DFT results

r²SCAN gives IrSiS [P2₁, No. 4] a largest longitudinal e of 0.22 C/m², a largest longitudinal d of 0.7 pC/N, a largest shear d of 1.5 pC/N, a size of hydrostatic d of 0.5 pC/N, a largest longitudinal g of 4.3 mV m/N and a largest thickness coupling k2 of 0.1 %.

r²SCAN gives Ca₄ZnO₅ [I4, No. 79] a largest longitudinal e of 1.26 C/m², a largest longitudinal d of 7.7 pC/N, a largest shear d of 6.8 pC/N, a size of hydrostatic d of 4.8 pC/N, a largest longitudinal g of 54.7 mV m/N and a largest thickness coupling k2 of 6.1 %.

r2SCAN+rVV10 and r2SCAN gives HIO3 [P212121] a largest longitudinal e of 0.67 C/m², a largest longitudinal d of 15.2 pC/N, a largest shear d of 33.7 pC/N, a size of hydrostatic d of 0.0 pC/N, a largest longitudinal g of 154 mV m/N and a largest thickness coupling k2 of 8.4 %.

r²SCAN gives Ca3Ga3NbSi2O14 [P321] a largest longitudinal e of 0.21 C/m², a largest longitudinal d of 2.6 pC/N, a largest shear d of 35.7 pC/N, a size of hydrostatic d of 0.0 pC/N, a largest longitudinal g of 11.9 mV m/N and a largest thickness coupling k2 of 0.2 %.

r2SCAN+rVV10 and r2SCAN gives Se₃S₂ [Cc, No. 9] a largest longitudinal e of 0.06 C/m², a largest thickness coupling k2 of 0.4 %, a largest clamped film e31f of 0.11 C/m² and a largest harvesting figure of 0.22 GPa.

PBEsol+U predicts that FeRhNbO₆ [P4₂nm, No. 102] has a largest longitudinal e of 1.27 C/m², a largest longitudinal d of 5.5 pC/N, a largest shear d of 12.4 pC/N, a size of hydrostatic d of 3.8 pC/N, a largest longitudinal g of 10.9 mV m/N and a largest thickness coupling k2 of 1.0 %.

r2SCAN+rVV10 and r2SCAN gives ordered Mg₀.₅Cd₀.₅Te [Pmc2₁, No. 26] a largest longitudinal e of 0.17 C/m², a largest longitudinal d of 4.8 pC/N, a largest shear d of 9.3 pC/N, a size of hydrostatic d of 0.6 pC/N, a largest longitudinal g of 60.0 mV m/N and a largest thickness coupling k2 of 0.6 %.

r²SCAN gives InAl7N8 [Cm] a largest longitudinal e of 1.35 C/m², a largest longitudinal d of 4.9 pC/N, a largest shear d of 6.5 pC/N, a size of hydrostatic d of 0.6 pC/N, a largest longitudinal g of 52.9 mV m/N and a largest thickness coupling k2 of 5.6 %.

r2SCAN+U and HSE06 gives vanadyl molybdate [Cm, No. 8] a largest longitudinal e of 2.33 C/m², a largest longitudinal d of 11.9 pC/N, a largest shear d of 26.0 pC/N, a size of hydrostatic d of 10.2 pC/N, a largest longitudinal g of 63.7 mV m/N and a largest thickness coupling k2 of 13.1 %.

r2SCAN+rVV10 and r2SCAN gives In₂AlAs₃ [I4̄m2, No. 119] a largest longitudinal e of 0.05 C/m², a largest longitudinal d of 0.6 pC/N, a largest shear d of 1.2 pC/N, a size of hydrostatic d of 0.0 pC/N, a largest longitudinal g of 5.2 mV m/N and a largest thickness coupling k2 of 0.0 %.

r2SCAN+rVV10 and r2SCAN predicts that SeS [P1] has a largest longitudinal e of 0.54 C/m², a largest longitudinal d of 76.2 pC/N, a largest shear d of 142 pC/N, a size of hydrostatic d of 13.2 pC/N, a largest longitudinal g of 682 mV m/N and a largest thickness coupling k2 of 20.8 %.

r²SCAN predicts that NaHSO₄·H₂O [Cc, No. 9] has a largest longitudinal e of 0.37 C/m², a largest longitudinal d of 9.6 pC/N, a largest shear d of 14.7 pC/N, a size of hydrostatic d of 6.2 pC/N, a largest longitudinal g of 172 mV m/N and a largest thickness coupling k2 of 5.2 %.

r2SCAN+rVV10 and r2SCAN gives Bi₂OSe₂ [Cmc2₁, No. 36] a largest longitudinal e of 1.52 C/m², a largest longitudinal d of 42.7 pC/N, a largest shear d of 53.8 pC/N, a size of hydrostatic d of 18.6 pC/N, a largest longitudinal g of 134 mV m/N and a largest thickness coupling k2 of 10.2 %.

r²SCAN gives cesium bromate [R3m, No. 160] a largest longitudinal e of 0.33 C/m², a largest longitudinal d of 13.9 pC/N, a largest shear d of 25.4 pC/N, a size of hydrostatic d of 10.7 pC/N, a largest longitudinal g of 264 mV m/N and a largest thickness coupling k2 of 7.2 %.

r²SCAN gives Rb₂LiVO₄ [Cmc2₁, No. 36] a largest longitudinal e of 0.12 C/m², a size of hydrostatic d of 0.7 pC/N, a largest thickness coupling k2 of 0.3 %, a largest shear thickness coupling k2 of 0.2 %, a largest clamped film e31f of 0.06 C/m² and a largest harvesting figure of 0.05 GPa.

r2SCAN+rVV10 and r2SCAN predicts that ordered Ba₀.₅Ca₀.₅As [P6̄m2, No. 187] has a largest longitudinal e of 0.06 C/m², a largest longitudinal d of 1.4 pC/N, a largest shear d of 2.8 pC/N, a size of hydrostatic d of 0.0 pC/N, a largest longitudinal g of 15.6 mV m/N and a largest thickness coupling k2 of 0.1 %.

r2SCAN+rVV10 and r2SCAN gives Te₂SO₇ [Pmn2₁, No. 31] a largest longitudinal e of 1.36 C/m², a largest longitudinal d of 36.1 pC/N, a largest shear d of 37.4 pC/N, a size of hydrostatic d of 32.0 pC/N, a largest longitudinal g of 211 mV m/N and a largest thickness coupling k2 of 26.8 %.

r²SCAN predicts that CaHfSi₂O₇ [C2, No. 5] has a largest longitudinal e of 0.91 C/m², a largest longitudinal d of 6.4 pC/N, a largest shear d of 14.6 pC/N, a size of hydrostatic d of 1.0 pC/N, a largest longitudinal g of 59.5 mV m/N and a largest thickness coupling k2 of 3.7 %.

r2SCAN+rVV10 and r2SCAN gives CuPt-ordered InAs₀.₅P₀.₅ [R3m, No. 160] a largest longitudinal e of 0.03 C/m², a largest longitudinal d of 0.3 pC/N, a largest shear d of 0.6 pC/N, a size of hydrostatic d of 0.1 pC/N, a largest longitudinal g of 2.8 mV m/N and a largest thickness coupling k2 of 0.0 %.